* Pt3PdSi4 (Pmc21), Ga substituting for Pt (site 1 of 3), 16.7% Ga: PBEsol density of states within about 0.4 eV of the Fermi energy 0.317 states/eV per atom
* Li2O (Fm-3m): PBE a 4.626 Å, density 2.005 g cm⁻³, average nearest-neighbor distance 2.003 Å, mean interatomic distance between lithium and its 4 nearest neighbouring atoms 2.003 Å; vs observed: a = 4.628 Å (antifluorite), density 2013 kg/m³ (298 K)
* Mg2AlInP2O10 (#4): r²SCAN (remark: doubtful) hole effective mass (harmonic mean over directions) 4.853 m0
* RuCoAl2 (#123): r²SCAN a 2.917 Å, c 5.803 Å
* GaAl6As7 (#8): HSE06@PBE theoretical maximum gap around the Fermi energy 1.921 eV, theoretical energy gap between occupied and unoccupied states 1.921 eV
* niobium diselenide (#194), 2D sheet, 4L: LDA density of states within about 0.2 eV of the Fermi energy 0.910 states/eV per atom
* TaW3Si8 (#69), neutral Si vacancy (V_Si) (next to 5 Si, 2 Ta and 3 W), pure-element reservoirs, 24-atom supercell: PBEsol (remark: doubtful: it includes the strain energy of another functional's geometry) defect formation enthalpy ΔHf 3.17 eV
* RhIr3O8 (#65), Cl dopant on an O site (Cl_O) (site 2 of 3), on 1 of 16 sublattice sites: PBEsol density of states within about 0.4 eV of the Fermi energy 0.493 states/eV per atom
* CdI2-type magnesium iodide, 2D sheet, 1L: LDA electron affinity 2.97 eV
* Ca4PSbO (I4mm): LDA single-crystal elastic constant C13 31.92 GPa, single-crystal elastic constant C33 95.10 GPa, single-crystal elastic constant C44 36.76 GPa
* Pt (Fm-3m): PBE a 3.969 Å; vs observed: a = 3.92 Å (cubic)
* BiSbSe3 (R3m), sheet, 3 layers: PBE (remark: doubtful) electron affinity 5.09 eV
* SnGe2Sb2Te6 (#8), Ga dopant on a Ge site (Ga_Ge) (site 1 of 2), on 1 of 6 sublattice sites: r²SCAN+rVV10 density of states within about 0.4 eV of the Fermi energy 0.177 states/eV per atom
* zirconium titanate (#11): PBEsol static dielectric constant 11.2; vs observed: ZrTiO4 (Pbcn): static permittivity 43.1 (ceramic, cation-disordered, at 8.25 GHz)
* Al2CS (R3m), (11-20) surface, 3.5 Å film: PBEsol E_vac − E_VBM 4.94 eV
* WCoSi (#62), (100) surface plane, film thickness 6.0 Å: PBEsol average nearest-neighbor distance 2.328 Å, film thickness measured between the outermost atomic centers 5.866 Å, shortest interatomic distance 2.267 Å